DFT results

[DFT (r2SCAN)] NiAl (space group R-3m): single-crystal elastic constant C13 = 90.80 GPa, single-crystal elastic constant C33 = 362.8 GPa, single-crystal elastic constant C44 = 70.46 GPa, Hill-averaged Poisson ratio = 0.310, longitudinal sound speed in the polycrystalline material = 6.588 km/s, speed of sound (shear waves, polycrystal) = 3.458 km/s [lab value: NiAl (Pm-3m): Poisson's ratio 0.313 (298 K)]
[DFT (PBEsol)] rhombohedral ordered LiMg0.5Cd0.5N (space group R3m, No. 160): single-crystal elastic constant C13 = 79.85 GPa, single-crystal elastic constant C33 = 147.1 GPa, single-crystal elastic constant C44 = 80.00 GPa, Hill-averaged Poisson ratio = 0.260, longitudinal sound speed in the polycrystalline material = 6.313 km/s, speed of sound (shear waves, polycrystal) = 3.595 km/s
[WC] ScInPo2 (space group P-3m1): single-crystal elastic constant C13 = 27.15 GPa, single-crystal elastic constant C33 = 61.98 GPa, single-crystal elastic constant C44 = 22.72 GPa, Hill-averaged Poisson ratio = 0.292, longitudinal sound speed in the polycrystalline material = 2.809 km/s, speed of sound (shear waves, polycrystal) = 1.523 km/s
[DFT (PBEsol)] rhombohedral LuMg2O6Sb (space group R3, No. 146): single-crystal elastic constant C13 = 93.02 GPa, single-crystal elastic constant C33 = 240.3 GPa, single-crystal elastic constant C44 = 90.72 GPa, Hill-averaged Poisson ratio = 0.268, longitudinal sound speed in the polycrystalline material = 6.472 km/s, speed of sound (shear waves, polycrystal) = 3.644 km/s
[DFT (r2SCAN)] tetragonal ordered Mg0.25Hg0.5Zn0.25Te (space group P-4m2, No. 115): single-crystal elastic constant C13 = 35.04 GPa, single-crystal elastic constant C33 = 53.80 GPa, single-crystal elastic constant C44 = 21.10 GPa, Hill-averaged Poisson ratio = 0.333, longitudinal sound speed in the polycrystalline material = 3.154 km/s, speed of sound (shear waves, polycrystal) = 1.577 km/s
[DFT (PBEsol)] tetragonal PbS4Sr3 (space group P4/mmm, No. 123): single-crystal elastic constant C13 = 18.51 GPa, single-crystal elastic constant C33 = 126.9 GPa, single-crystal elastic constant C44 = 21.67 GPa, Hill-averaged Poisson ratio = 0.253, longitudinal sound speed in the polycrystalline material = 4.581 km/s, speed of sound (shear waves, polycrystal) = 2.635 km/s
[DFT (PBEsol)] trigonal AsHgSb (space group P3m1, No. 156): single-crystal elastic constant C13 = 31.26 GPa, single-crystal elastic constant C33 = 48.38 GPa, single-crystal elastic constant C44 = 18.08 GPa, Hill-averaged Poisson ratio = 0.313, longitudinal sound speed in the polycrystalline material = 2.693 km/s, speed of sound (shear waves, polycrystal) = 1.404 km/s
[DFT (PBEsol)] tetragonal Cr3HfN2 (space group P4mm, No. 99) (remark: doubtful): single-crystal elastic constant C13 = 105.5 GPa, single-crystal elastic constant C33 = 492.9 GPa, single-crystal elastic constant C44 = 108.9 GPa, largest on-site spin moment = 2.139 μ_B, Hill-averaged Poisson ratio = 0.236, longitudinal sound speed in the polycrystalline material = 6.829 km/s
[SOGGA] tetragonal AlAuPd2 (space group P4/mmm, No. 123): single-crystal elastic constant C13 = 170.7 GPa, single-crystal elastic constant C33 = 221.4 GPa, single-crystal elastic constant C44 = 90.12 GPa, Hill-averaged Poisson ratio = 0.361, longitudinal sound speed in the polycrystalline material = 4.611 km/s, speed of sound (shear waves, polycrystal) = 2.148 km/s
[DFT (PBEsol)] tetragonal AsBa2H (space group P4/nmm, No. 129): single-crystal elastic constant C13 = 15.58 GPa, single-crystal elastic constant C33 = 92.03 GPa, single-crystal elastic constant C44 = 13.13 GPa, Hill-averaged Poisson ratio = 0.271, longitudinal sound speed in the polycrystalline material = 3.428 km/s, speed of sound (shear waves, polycrystal) = 1.921 km/s
[DFT-LDA] Zr2HgAl (space group P4/mmm): single-crystal elastic constant C13 = 102.8 GPa, single-crystal elastic constant C33 = 201.3 GPa, single-crystal elastic constant C44 = 100.7 GPa, Hill-averaged Poisson ratio = 0.306, longitudinal sound speed in the polycrystalline material = 4.761 km/s, speed of sound (shear waves, polycrystal) = 2.517 km/s
[DFT (r2SCAN)] V3Al (space group P4/mmm): single-crystal elastic constant C13 = 118.3 GPa, single-crystal elastic constant C33 = 251.7 GPa, single-crystal elastic constant C44 = 71.61 GPa, Hill-averaged Poisson ratio = 0.300, longitudinal sound speed in the polycrystalline material = 7.092 km/s, speed of sound (shear waves, polycrystal) = 3.792 km/s
[hybrid DFT (HSE06)] trigonal MgN2Zr (space group P3m1, No. 156): single-crystal elastic constant C13 = 74.78 GPa, single-crystal elastic constant C33 = 361.4 GPa, single-crystal elastic constant C44 = 36.07 GPa, Hill-averaged Poisson ratio = 0.318, longitudinal sound speed in the polycrystalline material = 7.702 km/s, speed of sound (shear waves, polycrystal) = 3.982 km/s
[hybrid DFT (HSE06)] hexagonal close-packed lanthanum metal: single-crystal elastic constant C13 = 16.73 GPa, single-crystal elastic constant C33 = 48.46 GPa, single-crystal elastic constant C44 = 8.15 GPa, Hill-averaged Poisson ratio = 0.307, longitudinal sound speed in the polycrystalline material = 2.624 km/s, speed of sound (shear waves, polycrystal) = 1.385 km/s [lab value: La (dhcp, P63/mmc): Poisson's ratio 0.28 (300 K); La (α, P63/mmc): longitudinal speed of sound 2770 m/s, or 2.77 km/s, transverse speed of sound 1540 m/s]
[DFT (PBEsol)] rhombohedral RhSe2Tl (space group R-3m, No. 166), at the lattice parameters of KRhSe2: single-crystal elastic constant C13 = 42.42 GPa, single-crystal elastic constant C33 = 57.01 GPa, single-crystal elastic constant C44 = 19.14 GPa, Hill-averaged Poisson ratio = 0.333, longitudinal sound speed in the polycrystalline material = 3.113 km/s, speed of sound (shear waves, polycrystal) = 1.559 km/s
[DFT (PBEsol)] tetragonal FeMnSi2 (space group P4/mmm, No. 123): single-crystal elastic constant C13 = 175.3 GPa, single-crystal elastic constant C33 = 413.3 GPa, single-crystal elastic constant C44 = 125.7 GPa, Hill-averaged Poisson ratio = 0.291, longitudinal sound speed in the polycrystalline material = 7.922 km/s, speed of sound (shear waves, polycrystal) = 4.304 km/s